Computed values

r²SCAN+rVV10 gives a top Si atom (originally bonded to 4 O) carrying 2 hfac (the surface has 2 H on its O atoms) on amorphous SiO2 with 1.4 free OH per nm² (1.45 nm² cell) (remark: a state may be metastable; another Si also takes a fifth neighbour, which the equation doesn't show; crowded by its periodic images; one patch of a glass that a learned potential made; the site is in a strained three-membered ring; the surface is metastable, as it has a lower form) an outward movement of the Si atom of 1.81 Å and a remaining surface coordination of the Si atom, ligands excluded of 1.
binary-encounter-Bethe (BEB) theory on Hartree-Fock orbitals with an ωB97M-V threshold predicts that gaseous BrCN (name: cyanogen bromide) (remark: this method missed its lab check) has a peak electron-impact total ionization cross section (TICS) of 6.45 Å².
rev-vdW-DF2 predicts that the band of the O-H stretch of OH bonded to two Ir (one mode per cell) at the reacting site before the step OH* → O* + H* (earlier: OH is adsorbed alone) on bare Ir(111) surface (A_cell = 1.0 nm²) has an average interatomic distance in the bonds that stretch of 0.983 Å.
r2SCAN predicts that the substitutional Mn-F pair (both on Cu sites) in cubic copper (Cu) (No. 225) (108-site supercell, 4.59 Å apart on lattice sites 4.37 Å apart, no shared host neighbours) has a local magnetic moment on Mn of 3.92 μB and a local magnetic moment on F of 0.00 μB.
r²SCAN ΔSCF on r²SCAN+rVV10 geometries predicts that a Si atom (in I3Si; bonded to 3 I, and to O of the surface) of reacted SiI4 (split into I3Si (on O) and I (on Hf)) on amorphous HfO2 with 6.7 OH per nm² (coverage 0.84 per nm²) (remark: its lab check passed, but had no case like this; one small patch, and a learned potential made the glass; other products may be lower) has a Si 2p3/2 core-level binding energy (CLBE, from the surface's pre-adsorption vacuum level, aligned to one measured peak) of 106.87 eV.
HSE06 ΔSCF on r²SCAN+rVV10 geometries predicts that a surface O atom (bonded to H and 2 Ti; level with the adsorbate-free surface's top heavy atom) beside the adsorbed product of the step MeOH → OMe* + H* (MeOH dissociates at a bond to H) on clean rutile TiO2(110) (at a coverage of 0.87/nm²) (remark: the product may have lower forms) has an O 1s core-level binding energy (CLBE, from the surface's pre-adsorption vacuum level, aligned to one measured peak) of 537.34 eV and an O 1s binding energy shift relative to the substrate peak of 1.20 eV.
HSE06 ΔSCF on r²SCAN geometries predicts that a Ga atom (with a share of the trapped electrons; neighbours O at 1.87, 1.88 and 1.88 Å; nearest metal Ga at 2.40 Å; 2.48 Å from the defect) at an O vacancy holding one H (charge -1; as H on metal; the missing O was bonded to 1 In and 2 Ga; nearest metals Ga at 1.7 Å, Ga at 2.1 Å, Ga at 2.5 Å, In at 3.2 Å and In at 3.4 Å) in amorphous In-Ga-Zn-O (In:Ga:Zn = 1:2:1) (remark: not checked against measurements; a learned potential made the glass; metals trap two of the electrons, and in HSE06 such forms are almost never as stable as charge +1; includes a lasting rearrangement of the glass; without the cell's charged background, about 0.2 eV higher per unit of positive charge) has an EB(Ga 2p) − ⟨EB(Ga 2p, defect-free film)⟩ of -0.94 eV.
HSE06 gives the Zr_Al-Ga_Al associate in wurtzite aluminum nitride (charge 0, spin 1/2, about Cs symmetry, nucleus: Al with 4 N at 1.87 to 1.92 Å, 3.0 Å from the atom with the most spin) (remark: the isotropic part lacks core polarization) an a_iso(²⁷Al) of 25.8 MHz and a ²⁷Al dipolar hyperfine coupling b (A∥ = a_iso + 2b) of 0.41 MHz.
harmonic transition-state theory on RPBE//rev-vdW-DF2 predicts that the reaction MoCl4* + SiI3* → MoCl3* + SiClI3* on tetragonal MoSi2(110) with a mixed Mo/Si termination has a 200 °C forward rate constant per site at unit coverages, log10(k/s⁻¹) of -1.3, a 300 °C forward rate constant per site at unit coverages, log10(k/s⁻¹) of 1.2, a 400 °C forward rate constant per site at unit coverages, log10(k/s⁻¹) of 3.0 and a log10 of the reverse rate constant in s⁻¹ at 300 °C, per site at unit coverages of 7.4.
HSE06 on r²SCAN geometries gives an In atom (bonded to 6 O; 3.95 Å from the defect) at an O vacancy with one H 2.1 Å away (charge -1; as H on metal; the missing O was bonded to 2 In and 1 Ga; the metals nearest to the vacant site are Ga at 1.5 Å, In at 1.7 Å, In at 2.3 Å, Ga at 3.8 Å and In at 3.9 Å) in amorphous In-Ga-Zn oxide (In:Ga:Zn = 2:1:1) (remark: such values missed their lab check, which had only other elements; a learned potential made the glass; metals trap two of the electrons, and in HSE06 such forms are almost never as stable as charge +1) a ¹¹⁵In quadrupole coupling C_Q (eQV_zz/h) of 113 MHz.
r2SCAN gives O_i point defect near the interface of a-Al2O3 on a-InGaZnO4 (host a-Al2O3, depth from interface 2: 0.9 Å, bonded neighbors: 2 O at q = +2, 3 Al at q = -2) (remark: one site in one model; not converged with the cell's size; the same calculation in HSE06 missed its lab check) an effective Hubbard correlation energy U of the defect at charge -1 of -0.35 eV.
r²SCAN+rVV10 gives a shorted capacitor of polar (Pca21) Hf0.5Zr0.5O2 (001) between O-ended RuO2(100) electrodes (8 cation planes thick, ordered alloy, rutile RuO2 strained to fit the film, abrupt single-domain model, polarization counted from cubic fluorite, with 1 O removed for each outermost cation at its top interface, polarized toward the top interface) (remark: the same calculation in HSE06 missed its lab check; an electrode reconstructed) an electron injection barrier at the electrode from which the polarization points away of 3.55 eV, a φBn at the interface where P points from the film into the electrode of 2.36 eV, an EF − EV at the interface that the polarisation points away from of 1.08 eV and a hole SBH at the interface on the head side of the polarization vector of 2.26 eV.